First-principles data

We ran LC-ωPBE-D3(BJ)/SMD//B3LYP-D4 on OH⁻ attack on a SiF₃-OSi(OH)₃ cluster representing SiO₂ with Si–O bond rupture in aqueous medium (1 further explicit water, etchant at 1 mol/L, a second alternative to the lowest path found, associative path) (remark: this method missed its lab check; with so few waters the barrier may be far off) and found that its Gibbs energy barrier at 25 °C (largest rise from the reactants or any minimum reached first) is 96.2 kJ/mol. We ran r2SCAN ΔSCF on r2SCAN+rVV10 geometries on a surface Hf atom (bonded to 4 O and 2 F, and to F of the adsorbate; 0.8 Å below the adsorbate-free surface's top heavy atom) beside reacted NF3 (split into NO (with O from the slab, with no bond to the surface) and 3 × F (on Hf)) on fluorinated (001) surface of monoclinic HfO₂ with a bridging F coverage of 7.6 nm⁻² (surface coverage 0.95 nm⁻²) (remark: its lab check passed, but had no case like this; one of several forms of this termination; the surface is metastable, as it has a lower form; its calibration, in a metal, may not carry over; other products may be lower; less sure for a transition metal in a compound) and found that its core-level Hf 4f7/2 binding energy (from the vacuum level of the adsorbate-free surface, calibrated to one measured line) is 22.60 eV. We ran rev-vdW-DF2 on the reaction H2O* → OH* + H* on Ru(0001) precovered with 2.0 CH2CHCHCH2 per nm² (1.02 nm² cell) (remark: this method missed its lab check on clean surfaces' barriers; any barrier to entering the layer is left out) and found that its energy of the transition state relative to the gas-phase reactant is 0.16 eV. We ran PBEsol with spin-orbit coupling on a SnS-type single-layer SnGeSeTe (top sublayer Ge + Se, bottom sublayer Sn + Te) (optimized from a polar starting geometry) (remark: not checked against measurements; another form is lower than the polar one) and found that its valence band maximum relative to the vacuum above (at 0.78 of the way from Γ to X) is -4.391 eV and its conduction band minimum relative to the vacuum above (at 0.89 of the way from Γ to Y) is -3.771 eV. When a sulfur-on-oxygen substitution complexed with a vacancy on the silicon sublattice in alpha-quartz silica (P3₂21) (charge +1, spin 1/2, about C1 symmetry, nucleus: Si with 4 O at 1.59 to 1.64 Å, 2.99 Å from the atom with the most spin) is calculated with hybrid DFT (HSE06) (remark: this charge is never the stable one; the isotropic part lacks core polarization), the principal ²⁹Si hyperfine value (smallest in size) is 11.8 MHz, the principal ²⁹Si hyperfine value (middle in size) is 15.4 MHz and the principal ²⁹Si hyperfine value (largest in size) is 17.4 MHz. When the reaction AlH3(N(CH3)3)* → AlH3* + N(CH3)3* on Al-terminated γ-TiAl(110) precovered with 8.8 CH3 per nm² (1.37 nm² cell) is calculated with r2SCAN+rVV10//rev-vdW-DF2 (remark: the same calculation in rev-vdW-DF2 missed its lab check on clean surfaces' barriers; the surface itself rearranges; counts from the reactant's rearranged layer; the search may have missed a lower arrangement of the layer; may include a further rebuilding of the surface; the layer is metastable; only an estimate, as no saddle converged; the slab's lower magnetic state isn't used), the energy of the transition state relative to the gas-phase reactant is -0.95 eV and the energy of the transition state less that on the clean surface, both relative to the gas is 0.07 eV. When a substitutional platinum dopant complexed with an interstitial lithium atom in silicon (charge 0, spin 1/2, about C1 symmetry, nucleus: Li with 9 Si at 2.44 to 2.76 Å and 1 Pt at 2.50 Å, part of the defect, 2.5 Å from the atom with the most spin) is calculated with PBEsol on HSE06 geometries (remark: the ground state is unsure), the isotropic ⁷Li hyperfine coupling a is -0.21 MHz, the axial ⁷Li hyperfine coupling b (A∥ = a + 2b) is -0.41 MHz, the quadrupole coupling eQVzz/h of ⁷Li is 0.17 MHz and the net spin on the atom (in its Voronoi cell) is 0.014 electrons. When an ordered monolayer of the phosphonic acid C18H39O3P (R-PO(OH)2 → RPO3H* + ½ H2, R = octadecyl) on bare θ-TaN(0001), ending in Ta (4.48 molecules per nm², 1 per cell) is calculated with BEEF-vdW on rev-vdW-DF2 geometries (remark: not checked against measurements; the uncoated surface has a lower, rebuilt form), the reaction energy per molecule (from the uncoated surface and the gas, negative if favourable) is -3.66 eV.